Calculated properties

| formula | symmetry | case | method | remark | surface energy per unit area [J m-2] |
|---|---|---|---|---|---|
| (110)-oriented tetragonal Sc₄ZrAg₅ surface | P4/mmm | 9.5-Å-thick slab | DFT (LDA) | doubtful: it includes the strain energy of another functional's geometry | 1.50 |
| (10-10)-oriented trigonal Cr₂Al surface | P-3m1 | 10.5-Å-thick slab | DFT-r2SCAN | doubtful | 2.59 |
| (100)-oriented monoclinic W₃Al₈ surface | C2/m | 4.5-Å-thick slab | HSE03 | doubtful: it includes the strain energy of another functional's geometry | 2.27 |
| (110)-oriented orthorhombic Sr₂PtH₆ surface | Cmce | 7.7-Å-thick slab | DFT-HSE06 | - | 0.58 |
| (110)-oriented orthorhombic WPd₄Au surface | Pmmm | 9.1-Å-thick slab | DFT-r2SCAN | - | 1.58 |
| (10-11)-oriented trigonal Mg₆PtAg₂ surface | P-3m1 | 3.7-Å-thick slab | DFT-PBEsol | - | 0.96 |
| (010)-oriented monoclinic BeZn₃SeTe₃ surface | Cm | 6.2-Å-thick slab | DFT-HSE06 | - | 0.26 |
| (001)-oriented monoclinic Ru₂Si surface | C2/m | 5.4-Å-thick slab | HSE12s | doubtful: it includes the strain energy of another functional's geometry | 2.48 |